DFT results

We ran r²SCAN on a Sr<sub>3</sub>BeN<sub>2</sub>O(110) slab (P4/mmm, no. 123) (13.2 Å film) and found that its electron affinity is 1.6 eV.
We ran HSE06 on an O substitutional on B in AlB<sub>2</sub> (P6/mmm, no. 191) (6.25% O) and found that its average DOS within approximately ±0.4 eV of the Fermi level is 0.108 states/eV per atom.
We ran r²SCAN on an ordered Mg<sub>0.5</sub>Zn<sub>0.5</sub>S(001) slab (Pnma, no. 62) (20.6 Å film) and found that its electron affinity is 3.1 eV.
When a Ga substitutional on Zr in K2NiF4-type Ba<sub>2</sub>ZrO<sub>4</sub> (1 in 5) is calculated with HSE06 (remark: doubtful: a hybrid seldom loses a moment, so this one has probably kept a false state from its start), the calculated maximum bandgap in the neighbourhood of the Fermi energy is 4.918 eV, the calculated energy gap between occupied and unoccupied states is 0.000 eV, the net spin magnetic moment per cell is 0.000 μB and the largest local spin magnetic moment μ<sub>spin</sub> is 0.000 μB.
We ran BEEF-vdW on a (100) film of CdCoOS (about 11 Å thick (on the ordered crystal's own axes), with Ca for the outermost Cd) (remark: doubtful: the cells may differ in a second way, such as a distortion that only some of them made, so their differences needn't come from the stated change) and found that its calculated VBM–CBM gap is 0.0 eV.
When a neutral vacancy on the Ge sublattice in a sheet of AlGeTe<sub>3</sub> (40-atom cell, from the pure elements) is calculated with PBEsol, the formation enthalpy is 2.0 eV.
When VMo<sub>4</sub> (C2/m, no. 12) is calculated with MACE-MPA-0 (machine-learned potential) (remark: without LO-TO splitting), the maximum zone-center phonon frequency (no LO-TO splitting) is 246 1/cm.
When Ga substituting for Ge in HfRh6Ge3P (P-6m2) (1 in 9) is calculated with r²SCAN, the lattice parameter a is 7.033 Å, the c-axis lattice parameter is 3.756 Å, the ⟨d<sub>NN</sub>⟩ (dopant site, 6-fold coordination) is 2.500 Å and the volume change per atom is -0.034 %.
We ran r²SCAN on MgTeMoO<sub>6</sub> (P2<sub>1</sub>2<sub>1</sub>2, no. 18) (remark: doubtful: it includes the strain energy of another functional's geometry) and found that its heat of formation is -2.1 eV/atom.
We ran PBEsol on a neutral vacancy on the Ge sublattice (next to 1 Si and 3 Sn) in GeSiCSn (Pm, no. 6) (32-atom cell) and found that its average DOS within approximately ±0.4 eV of the Fermi level is 0.192 states/eV per atom.
We ran HSEsol on a NiCu<sub>8</sub>Ga<sub>6</sub>(0001) slab (R-3, no. 148) (9.9 Å film) and found that its average DOS within approximately ±0.2 eV of the Fermi level is 0.256 states/eV per atom.
We ran rVV10 on a neutral N vacancy (site 1 of 2) in BN (P-6m2) (48-atom cell, B-rich) and found that its formation enthalpy is 5.1 eV.
We ran HSE06 on a (110) thin film of Cu<sub>4</sub>Al (about 12 Å thick ({210} on the underlying cubic axes), with Ir for the outermost Cu) and found that its average DOS within approximately ±0.2 eV of the Fermi level is 0.346 states/eV per atom.
We ran HSE06 on an Ag<sub>7</sub>Cu<sub>2</sub>(10-11) slab (P-3m1, no. 164) (9.7 Å film) (remark: doubtful: it includes the strain energy of another functional's geometry) and found that its surface energy per unit area is 0.9 J m-2.
When InGa<sub>2</sub>P<sub>2</sub>As (Imm2, no. 44) is calculated with PBEsol, the G<sub>H</sub> is 40.73 GPa, the VRH Young's modulus is 103.0 GPa, the Hill-averaged Poisson ratio is 0.265, the longitudinal wave velocity of the polycrystalline aggregate is 5.156 km/s, the transverse sound velocity v<sub>t</sub> of the polycrystalline aggregate is 2.917 km/s and the elastic-constant Debye temperature T<sub>D</sub> is 341.5 K.
We ran PBEsol on a (001) thin film of NiAu<sub>2</sub> (about 13 Å thick) and found that its average DOS within approximately ±0.2 eV of the Fermi level is 0.898 states/eV per atom, its degree of spin polarisation around E<sub>F</sub> is -40.90 % and its largest local spin magnetic moment μ<sub>spin</sub> is 0.324 μB.
When a Zr<sub>2</sub>Sn(100) slab (Pnma, no. 62) (11.8 Å film) is calculated with HSE06, the average DOS within approximately ±0.2 eV of the Fermi level is 0.761 states/eV per atom.
We ran PBEsol on the (10-10) surface of HfV2B6 (P6/mmm) (4.6 Å film) and found that its surface energy per unit area is 3.9 J m-2.
We ran LDA on Ta3Nb5Co8 (Cm) (remark: doubtful: it includes the strain energy of another functional's geometry) and found that its heat of formation is -0.2 eV/atom.
We ran PBEsol+DMFT on an Ag substitutional on Rh in Fe<sub>5</sub>RhPt<sub>2</sub> (I4/mmm, no. 139) (1 in 4) and found that its maximum long-time d-shell magnetic moment in the paramagnetic phase is 2.290 μB and its largest equal-time local magnetic moment of any d shell is 2.647 μB.
We ran PBEsol on an Y<sub>4</sub>ZnGa<sub>3</sub>(100) slab (Imm2, no. 44) (6.0 Å film) and found that its work function Φ is 3.2 eV.
When a neutral Ti antisite on the Pd site in TiPdAl (P6<sub>3</sub>/mmc, no. 194) (36-atom cell) is calculated with N12, the average DOS within approximately ±0.4 eV of the Fermi level is 0.741 states/eV per atom.
When a Ta substitutional on Re in a sheet of ZrReS<sub>4</sub> (1 in 6) is calculated with HSE06, the work function Φ is 5.9 eV.
We ran SevenNet-l3i5 (machine-learned potential) on a neutral vacancy on the Ba sublattice in BaY<sub>2</sub>O<sub>4</sub> (Fd-3m, no. 227) (28-atom cell, from the pure elements) and found that its formation enthalpy is 8.1 eV.